At the SevenNet-0 (machine-learned potential) level, Hf2Zr4CO5 [P3m1, trigonal] shows a volume of 12 Å³ per atom.
According to AM05, CaY2CrO6 [R-3] (-3% biaxial strain in the (0001) plane) has a magnetic moment per atom of 0.2 μB per atom.
According to PBE+U, Eu2BN2I [P21/m, monoclinic] has a largest on-site spin moment of 6.730 μB.
At the r²SCAN level, MoFe2Al [I4/mmm] (-3% biaxial strain in the (001) plane) shows a volume of 13 Å³ per atom.
At the SevenNet-0 (machine-learned potential) level, InAl2GaS6 [Cm] (remark: doubtful: it relaxed to a cell whose proportions differ from the given one's by over 8%) shows a heat of formation of -0.8 eV/atom.
At the PBE level, CaCdZn6S8 [P-42m, tetragonal] shows a heat of formation of -0.9 eV/atom.
According to PBE, Ni3AgIn2 [I4mm, tetragonal] has a DOS within ~0.2 eV of E_F of 0.638 states/eV per atom.
According to PBEsol, MgZnO2 [Pmc21, orthorhombic] has a ρ_calc of 4.261 g/cm³, a mean nearest-neighbour distance of 1.968 Å, a length of lattice vector a of 3.273 Å, a b lattice parameter of 5.613 Å, a c of 5.164 Å and an avg. NN distance at the Mg site (4 neighbors) of 1.970 Å.
According to MACE-MPA-0 (machine-learned potential), Mn2Co4InAl [R-3m, rhombohedral] has a bulk modulus B of 157 GPa.
According to PBEsol, CaCu5 [P6/mmm, hexagonal] (keeping the YCu5 lattice) has a mean nearest-neighbour distance of 2.533 Å and an avg. NN distance at the Ca site (18 neighbors) of 3.083 Å.
At the Stillinger-Weber (force field) level, Zn3S2Te [P3m1, trigonal] (biaxial ε_∥ = +1%, (0001) plane) shows a strain-induced change in total energy of 2.931 meV per atom and a mean biaxial stress (tension positive) of 2.018 GPa.
At the MEAM (force field) level, alpha-Ti [P63/mmc, hexagonal] ([0001]–[1-100] shear strain: +3.6%) (remark: without LO-TO splitting) shows a highest optical phonon frequency at Γ of 259 1/cm.